Computed values

amorphous Si3N4, surface groups: 4.3 NH2/nm² + 4.3 NH/nm², reaction N-H* + Ru(EtCp)(NC4H4) → N-Ru(EtCp)* + pyrrole (Ru(EtCp)(NC4H4) = (ethylcyclopentadienyl)(pyrrolyl)ruthenium) at a full inhibitor layer of acetic acid (bound by AcOH + NH2* → C2H3O2* + NH3; 4.3 per nm²), cell footprint 1.16 nm² | r²SCAN+rVV10 (remark: one patch of a glass that a learned potential made; the slab has a lower form) | shorter reacting H–N bond distance at the saddle point: 1.26 Å | reacting H-N distance at the transition state (longer of two): 1.33 Å | shorter reacting Ru–N bond distance at the saddle point: 2.19 Å | reacting Ru-N distance at the transition state (longer of two): 2.33 Å | d(Ru–C)_TS, shortest of 4 reacting pairs: 2.40 Å | longest of the 4 reacting Ru–C distances at the transition state: 3.80 Å
amorphous SiO2 with 4.1×10¹⁴ OH/cm², reaction O-H* + Zr(NMe2)4 → O-Zr(NMe2)3* + HNMe2 (Zr(NMe2)4 = tetrakis(dimethylamido)zirconium) at a full inhibitor layer of bis(dimethylamino)dimethylsilane (bound by SiMe2(NMe2)2 + H* → SiC4H12N* + C2H7N; 2.1 per nm²), cell footprint 1.45 nm² | r²SCAN+rVV10 (remark: one patch of a glass that a learned potential made; the slab has a lower form) | TS bond length of the reacting H–N pair: 1.47 Å | TS bond length of the reacting Zr–O pair: 2.91 Å | TS bond length of the reacting O–H pair: 1.08 Å | TS bond length of the reacting Zr–N pair: 2.16 Å